Computed values

With PBEsol, we obtain for wurtzite AlN doped with 41.7% Y on the cation sites (stress-free, one quasi-random Al28Y20N48 cell, uniform polarization reversal through the layered hexagonal structure) (remark: the same calculation in r2SCAN+rVV10 missed its lab check; real films switch at far lower fields) an intrinsic coercive field from the maximum slope of the switching path, forward of 12.6 MV/cm and an intrinsic coercive field from the maximum slope of the switching path, backward of 15.5 MV/cm. With ωB97X-D3(BJ), we obtain for gaseous MoO2Cl2(NMe3)⁻ (doublet, anion of: dichlorodioxo(trimethylamine)molybdenum) a Hirshfeld partial charge on molybdenum of 0.65 e, a Hirshfeld net atomic charge on each oxygen of -0.46 e, a minimum Hirshfeld charge on a single Cl atom of -0.41 e, a maximum Hirshfeld partial charge among the Cl atoms of -0.35 e, a Hirshfeld charge on the trimethylamine ligand of 0.02 e and a Hirshfeld spin density on Mo of 0.75. Calculations on Bi on the Zr site in t-ZrO2 with HSE06 yield a nearest-neighbor Bi-O distance (charge state +1) of 2.04 angstrom, a displacement of Bi from the lattice site in charge state +1 of 0.00 angstrom, a nearest-neighbor Bi-O distance (charge state -1) of 2.29 angstrom and a displacement of Bi from the lattice site in charge state -1 of 0.00 angstrom. Calculations on Sr4Ti3O10 in the Ruddlesden-Popper structure with lanthanum on strontium sites and aluminum on titanium sites (2 La and 2 Al in 2 formula units) (lowest arrangement found, stress-free, space group P1, the ideal Ruddlesden-Popper cell's axes a ≤ b) with PBEsol (remark: the same calculation in r2SCAN+rVV10 missed its lab check; functionals disagree on whether it's polar; the cell is polar, so this may be a frozen ferroelectric's response) yield an ω_soft (E ∥ a) of 138 cm⁻¹, a soft-mode frequency along the b axis of 142 cm⁻¹, a soft-mode frequency (E ∥ c) of 180 cm⁻¹, a relative weight of the soft mode in the phonon part of the permittivity (E ∥ a) of 0.31, a soft-mode fraction of the ionic dielectric constant along b of 0.47 and a soft-mode share of the c-axis lattice permittivity of 0.27. Calculations on a missing O atom in α-Al2O3 (charge -1, spin 1/2, about C1 symmetry, nucleus: O with 4 Al at 1.84 to 2.04 Å, 2.04 Å from the atom with the most spin) with PBEsol on HSE06 geometries (remark: this charge is never the stable one) yield a ¹⁷O isotropic hyperfine coupling constant of -52.7 MHz, an anisotropic part b of the ¹⁷O hyperfine interaction (A∥ = a_iso + 2b) of -5.44 MHz, an eQV_zz/h at the ¹⁷O nucleus of 2.50 MHz and an atomic spin population (Voronoi partitioning) of 0.048 electrons. With LAK + Landauer transport, we obtain for Si at the Σ7 (321)[-111] symmetric tilt grain boundary in fcc Rh (substituting for Rh, 1.23 solute atoms per nm²) (remark: the same calculation in r2SCAN missed its lab check on pure metals' clean boundaries; may not be converged) a solute-induced increase in specific grain boundary resistance of -0.012 fΩ m², a specific resistance of 0.483 fΩ m², a mean electron reflection probability of 52.9 % and an area-normalised Landauer conductance, G/A of 1.096 ×10¹⁵ S/m². Calculations on the gas-phase reaction BMe2(NHEt) → BHMe2 + HN=CHMe with transition-state theory on ωB97M-V//PBE0-D3(BJ) (remark: not checked against measurements) yield a log10(k∞/s⁻¹) at 200 °C of -13.0, a log10(k∞/s⁻¹) at 300 °C of -8.5 and a log10(k∞/s⁻¹) at 400 °C of -5.3. Calculations on rutile TiO2 ((110) film strained 25% of the way to the lattice of IrO2, space group Cmm2) with PBEsol (remark: not checked against measurements) yield an elastic strain energy relative to the stress-free state of 11.2 meV per formula unit, an average biaxial stress (+ tensile, − compressive) of 2.5 GPa, an in-plane strain imposed via the basal lattice parameter (positive = tensile) of -0.66 % and a c-parameter misfit strain imposed on the film plane (+ tensile, − compressive) of 1.83 %. With ωB97X-D3(BJ), we obtain for gaseous RuF3(NH2) (name: amidotrifluororuthenium) (remark: a ground state's spin is unsure) a largest ∠F–Ru–N of 180 degrees. Calculations on cubic Li2AgSn [#216] (r2SCAN structure) with r2SCAN + SOC yield a Fermi velocity averaged over the Fermi surface of 10.5 ×10⁵ m/s. Calculations on the reaction O-H* + Hf(OiPr)4 → O-Hf(OiPr)3* + iPrOH (Hf(OiPr)4 = tetraisopropoxohafnium) at a full inhibitor layer of acetic acid (bound by AcOH + OH* → C2H3O2* + H2O; 3.4 per nm²), less one molecule per cell, on OH-terminated amorphous SiO2 (4.1 OH nm⁻²) (1.45 nm² cell) with ωB97M-V//r2SCAN+rVV10 (remark: not checked against measurements; an unconfirmed saddle; one patch of a glass that a learned potential made; the slab has a lower form) yield an apparent activation energy relative to the separated reactants of -1.07 eV, an activation energy Ea referenced to the adsorbed state of 0.83 eV and a ΔE‡ shift of the TS level by the inhibitor (inhibited − uninhibited, best site on each) of 0.19 eV. Calculations on As_Si at the 30° Shockley partial in cubic Si [#227] (Burgers vector 1/6⟨112⟩, line along ⟨110⟩, glide plane (111), core structure: glide set, with its core atoms paired along the line, one defect per 15.4 Å of line) with dielectric-dependent r2SCAN hybrid on r2SCAN geometries (remark: the same calculation in r2SCAN missed its lab check) yield a binding energy to the dislocation in charge state +1 (positive = attractive) of 0.12 eV.